DFT results

rev-vdW-DF2 gives a single Ga-for-Ni substitution 3.3 Å under the mixed Ni–Si termination of NiSi(010) (indices refer to a cell with b < a < c) a height of Ga above the clean surface's top atoms of -3.23 Å, a displacement of Ga from the lattice site of 0.12 Å, a distance from Ga to the nearest Si of 2.44 Å, a distance from Ga to the nearest Ni of 2.57 Å, a Bader charge of Ga of 0.18 e and a largest displacement of a host atom of 0.27 Å.
rev-vdW-DF2 predicts that substitutional Ga at the Ni site 1.4 Å below the Al-terminated NiAl(100) surface (remark: run without spin, though it may be magnetic; metastable, as the impurity lies over 1 eV lower away from the site) has a height of Ga above the clean surface's top atoms of -1.27 Å, a displacement of Ga from the lattice site of 0.09 Å, a distance from Ga to the nearest Al of 2.61 Å, a distance from Ga to the nearest Ni of 2.61 Å, a Bader charge of Ga of -0.95 e and a largest displacement of a host atom of 0.31 Å.
rev-vdW-DF2 gives Ga-substituted Ru(10-11) (one host atom replaced in the top layer) a height of Ga above the clean surface's top atoms of 0.20 Å, a displacement of Ga from the lattice site of 0.22 Å, a distance from Ga to the nearest Ru of 2.65 Å, a Bader charge of Ga of 0.26 e and a largest displacement of a host atom of 0.05 Å.